DFT results

Within r2SCAN meta-GGA, Cu in fcc Al (at the Σ3 (112)[1-10] STGB) (substituting for Al, 2.56 solute atoms per nm²) (remark: the solute changed the boundary's structure) is found to have a shortest Cu-Al contact of 2.60 Å and a segregation-induced normal expansion of the grain boundary, relative to the undecorated boundary of -0.42 Å.